First-principles data

| compound | symmetry | functional | bulk modulus B0 [GPa] | lab value |
|---|---|---|---|---|
| ilmenite-type magnesium metagermanate | - | PET-OMAD-S (machine-learned potential) | 174 | bulk modulus = 187 GPa (ilmenite, cubic-anvil XRD) |
| In5PN2Sb2 | C2/m | PET-OMat-S (machine-learned potential) | 59 | - |
| Mg3Y2Hf | P4/mmm | GGA-PBEsol | 51 | - |
| Pt3Ni2Cu | P4/mmm | PET-OMat-S (machine-learned potential) | 202 | - |
| CsRbZn2Bi2 | P-3m1 | GGA-PBEsol | 23 | - |
| AgCuZnPbSe4 | I-4 | PET-OMat-S (machine-learned potential) | 48 | - |
| Pb7STe6 | R-3m | PET-OMAD-S (machine-learned potential) | 43 | - |
| LuGaO3 | Imma | GGA-PBEsol | 184 | - |